r²SCAN+U predicts that NiCo₂F₈ (space group No. 1) has a V/N of 13.4 A^3/atom.
r2SCAN gives Fe3Al2 (space group I41/amd) a V/N of 12.4 A^3/atom.
r2SCAN gives Ta₆Mo₁₂Ga₅AlB₂₄ (space group No. 25) an incompressibility of 276 GPa.
r2SCAN gives Ba₃Sn₃N₄ (space group No. 14) a V/N of 25.7 A^3/atom.
r2SCAN predicts that MnFe₃B₄ (space group No. 6) has a density of 6.69 g/cm³, an energy relative to competing phases of 22 meV atom⁻¹, a crystal binding energy relative to isolated atoms of 5.55 eV atom⁻¹ and an electronic density of states at the Fermi level N(EF) of 0.46 per eV per atom.
r2SCAN gives Mg₂Hf₂VN₅ (space group No. 12) a shear modulus of 162 GPa and a modulus of elasticity of 387 GPa.
r2SCAN predicts that CaFeN₂ (space group No. 122) has a heat of formation of -0.55 eV atom⁻¹.
r2SCAN gives CoNi6Ga (space group P-6m2) a V/N of 10.8 A^3/atom.